rhombohedral AuC2N2Rb (R-3); PBE+D3 (remark: doubtful: it includes the strain energy of another functional's geometry); formation energy -0.08 eV per atom
orthorhombic AsNbPTa (010) surface (Imm2), t_film = 6.8 Å; PBE (remark: doubtful); density of states within about 0.2 eV of the Fermi level 0.455 states/eV per atom